Simulation summary

crystal & case & method & remark & result \\
\hline
a-Al$_2$O$_3$/a-Si$_3$N$_4$ interface with a nearby nitrogen vacancy & 5.2 Å into the amorphous Si3N4 from interface 2, at a site bonded to 3 Si & HISS & one site in one model; a metastable level in HSE06; not converged with the cell's size; the same calculation in HSE06 missed its lab check & transition level above valence band of amorphous Si3N4 (-2/-3) 2.71 eV \\
N dangling bond (backed by two Si) near the interface of Si3N4 on GaN(1-100) & 3.4 Å into the amorphous Si3N4 from interface 2 & HSE06 & one site in one model; this method missed its lab check & transition level above valence band of amorphous Si3N4 (0/-1) 1.34 eV; transition level below conduction band of amorphous Si3N4 (0/-1) 3.11 eV \\